Simulation summary

[HSE06] Mg2MnC3N6 (space group P-3m1, #164), temperature: 300: fraction of the scattering of heat-carrying phonons arising from four-phonon (4ph) processes in an HSE06 Boltzmann transport calculation at room temperature = 25.0 %, mean free path above which phonons carry half of the heat at room temperature (Boltzmann transport, HSE06) = 14.7 nm
[optB86b-vdW] Mo2SiS6 (space group P-3m1, #164): net spin moment = 0.00 μ_B/atom
[G0W0 from HSE06] CdRb2Ge (space group Cmcm, #63), start: HSE06: minimum direct G0W0 band gap (HSE06 starting point) = 0.94 eV, difference between the lowest direct and fundamental band gaps (E_dir − Eg) from G₀W₀ on top of HSE06 = 0.13 eV
[PBEsol] Ta5C4SCl (space group P3m1, #156): average volume per atom = 13.2 Å^3/atom
[r2SCAN] Zn2AsN3 (space group Cmc21, #36), temperature: 300: r2SCAN BTE lattice thermal conductivity along c at room temperature = 40.25 W m-1 K-1
[Boltzmann equation in the hybrid HSE06] Li2O (space group Pnma, #62): proportion of lattice thermal conductivity due to interband phonon tunnelling at room temperature (Boltzmann transport, HSE06) = 31.11 %, max-to-min anisotropy ratio of the phonon thermal conductivity at room temperature from HSE06 BTE calculations = 1.18, smallest eigenvalue of κ_lat (HSE06, phonon BTE, T = 300 K) = 3.50 W m-1 K-1, mode-averaged relative phonon linewidth ⟨Γ/ω⟩ (HSE06 + BTE, 300 K) = 7.45 %, HSE06-BTE ⟨κl⟩ at room temperature = 3.84 W m-1 K-1, average lattice thermal conductivity at room temperature for a grain size of 20 nm (HSE06) = 3.1 W m-1 K-1
[r2SCAN] ZnIrZrCa7 (space group P4/nmm, #129): average volume per atom = 34.9 Å^3/atom
[r2SCAN] Mo8Si15 (space group I4/mmm, #139): crystal density = 6.40 g cm⁻³, ΔE vs. competing phases = 44 meV/atom, cohesive energy = 5.43 eV per atom, DOS at EF = 0.17 per eV per atom
[r2SCAN+U+rVV10] VCr3O6 (space group R-3, #148): net spin moment = 0.00 μ_B/atom
[PBEsol] Rh4Ru7Li (space group P3m1, #156): modulus of rigidity (G) = 126 GPa, elastic modulus = 323 GPa
[strained cells' stresses (r2SCAN+rVV10)] Ge4SiTe5 (space group R3m), temperature: 600, bands: hse06, carriers: electrons, doping: 19: longitudinal elastic constant cl (input to AMSET) = 80 GPa
[r2SCAN+rVV10] tetragonal beta-Bi2O3, (110) face: surface energy per unit area = 0.57 J/m²
[r2SCAN+rVV10] TlPtTiLi (space group F-43m, #216): K0 = 134 GPa
[r2SCAN] AlInBeS4 (space group I-4, #82): average volume per atom = 20.8 Å^3/atom
[r2SCAN] LaHTe (space group P-6m2, #187), (10-11) face (remark: may be polar): surface energy per unit area = 0.75 J/m²
[HSE06] Pb6SiO8 (space group P63mc, #186): theoretical Eg = 3.34 eV
[r2SCAN] Hf4C3 (space group C2/m, #12): crystal density = 12.49 g cm⁻³, ΔE vs. competing phases = 13 meV/atom, cohesive energy = 7.92 eV per atom, DOS at EF = 0.29 per eV per atom
[r2SCAN] orthorhombic Y3Ge5: K0 = 78 GPa
[HSE06] HgBaGeTe4 (space group Ama2, #40), temperature: 300: κph at room temperature along the most thermally conductive direction, from the BTE at the HSE06 level = 0.59 W m-1 K-1, Tr(κL)/3 of the isotope-pure crystal at room temperature from the phonon Boltzmann equation with HSE06 = 0.53 W m-1 K-1, fraction of the scattering of heat-carrying phonons arising from four-phonon (4ph) processes in an HSE06 Boltzmann transport calculation at room temperature = 13.1 %, mean free path above which phonons carry half of the heat at room temperature (Boltzmann transport, HSE06) = 27.7 nm, lattice contribution to the a-axis thermal conductivity at room temperature (HSE06 + BTE) = 0.42 W m-1 K-1, κ_lat along the b axis at room temperature from the phonon Boltzmann equation in HSE06 = 0.57 W m-1 K-1
[r2SCAN+D4] TiSe5 (space group Cmcm, #63): net spin moment = 0.00 μ_B/atom
[r2SCAN+rVV10] Mo2V2O11 (space group Imm2, #44): net spin moment = 0.00 μ_B/atom
[r2SCAN] Fe5CoB2 (space group Pmn21): maximum local magnetic moment = 2.62 μB, magnetization = 1.98 T, magnitude of the spin polarisation of the Fermi-level density of states = 37 %, energy gain of the FM state over the most stable alternative spin configuration = 100 meV per magnetic atom
[r2SCAN+rVV10] Rb2HfTe2F (space group P-3m1): average volume per atom = 28.6 Å^3/atom
[r2SCAN] Mg2Mo3O8 (space group P63mc): modulus of rigidity (G) = 84 GPa, elastic modulus = 217 GPa
[Boltzmann equation in r2SCAN+rVV10] BeMg2TeSe2 (space group P3m1, #156), temperature: 300: lattice thermal conductivity (κxx + κyy + κzz)/3 at room temperature (r2SCAN, BTE) = 18.99 W m-1 K-1, κ_lat along the lowest-conductivity axis (T = 300 K, r2SCAN+rVV10) = 14.6 W m-1 K-1, anisotropy factor κ_lat(max)/κ_lat(min) at room temperature from the BTE with the r2SCAN meta-GGA = 1.44, mean ratio of phonon line width to phonon frequency at room temperature (DFT-BTE, r2SCAN) = 0.64 %, fraction of the phonon thermal conductivity carried by interband tunneling at room temperature (r2SCAN BTE) = 0.35 %
[r2SCAN] Nb2Ti3B2 (space group Cmmm, #65): formation energy per atom = -0.43 eV per atom
[r2SCAN] C15 YFe2 (space group Fd-3m): maximum local magnetic moment = 2.56 μB, magnetization = 0.86 T, magnitude of the spin polarisation of the Fermi-level density of states = 75 %, energy gain of the FM state over the most stable alternative spin configuration = 76 meV per magnetic atom; vs measured: ordered moment 1.77 μB (cubic, for Fe, from net magnetization and neutron Y moment), saturation moment per atom 0.967 μB (cubic, magnetization)
[r2SCAN+U] Cu11Y6O24 (space group P-1, #2) (remark: the magnetic order is undecided): maximum local magnetic moment = 0.63 μB, magnetization = 0.03 T, energy gain of the FM state over the most stable alternative spin configuration = -1 meV per magnetic atom
[BEEF-vdW against the same mixture relaxed again] Li4Ni3Ti2O9 (space group C2/m), compare: mixture: reaction energy for formation from competing phases with the BEEF-vdW functional = 29 meV/atom
[r2SCAN, from the optical spectrum] Zn4RuPr2 (space group P4/nmm, #129): conduction-electron plasma energy = 2.33 eV
[r2SCAN] ErHPo (space group P-6m2, #187): modulus of rigidity (G) = 51 GPa, elastic modulus = 123 GPa
[r2SCAN] Zn2BeO3 (space group Imm2): ε_elec from r2SCAN = 3.77